At the r²SCAN level, Lu₂BiO₂ [#139] (remark: metallic, and in good metals electrons carry most of the heat) shows a Pugh ratio (K/G) of 2.18, a longitudinal sound velocity of 3.55 km/s, a shear sound velocity of 1.90 km/s, an average speed of sound of 2.12 km/s, a Debye characteristic temperature of 236 K and a minimum lattice thermal conductivity κ_min of 0.57 W/mK.

At the r²SCAN level, GdPtF₇ [#14] shows a Pugh ratio (K/G) of 1.75, a longitudinal sound velocity of 3.88 km/s, a shear sound velocity of 2.21 km/s, an average speed of sound of 2.45 km/s, a Debye characteristic temperature of 300 K and a minimum lattice thermal conductivity κ_min of 0.78 W/mK.